Compound  Case  Theory  Remark  Result
a-InGaZnO4 (cooling rate 270 K/ps)  Zn atom (bonded to 5 O; 3.30 Å from the defect) at an O vacancy holding one H (charge -1; as H on metal; the missing O was bonded to 1 In, 1 Ga and 2 Zn; nearest metals Ga at 1.9 Å, Zn at 2.1 Å, In at 2.3 Å, Ga at 2.4 Å and Zn at 2.5 Å)  r2SCAN  such values missed their lab check; a learned potential made the glass; metals trap two of the electrons, and in HSE06 such forms are almost never as stable as charge +1  ⁶⁷Zn quadrupolar coupling constant C_Q 25.2 MHz; asymmetry η_Q of the quadrupole coupling tensor 0.43
amorphous mixed oxide of indium, gallium and zinc in the atomic proportions 2:1:1  Zn atom (bonded to 5 O at 2.00 to 2.21 Å), no defects, quench #6  r2SCAN  such values missed their lab check; a learned potential made the glass; the sign means little, as η is near 1  ⁶⁷Zn quadrupolar coupling constant C_Q -17.0 MHz; asymmetry η_Q of the quadrupole coupling tensor 0.98
amorphous In-Ga-Zn oxide (In:Ga:Zn = 1:1:4)  Zn atom (bonded to 4 O; 2.23 Å from the defect) at interstitial H (charge -1; as a hydroxyl; nearest metals Zn at 2.2 Å, Zn at 2.7 Å, In at 2.7 Å, Zn at 2.7 Å and Zn at 2.8 Å)  HSE06 on r2SCAN geometries  such values missed their lab check; a learned potential made the glass; it may ionize in a larger cell; metals trap two of the electrons, and in HSE06 such forms are almost never as stable as charge +1  ⁶⁷Zn quadrupolar coupling constant C_Q 34.6 MHz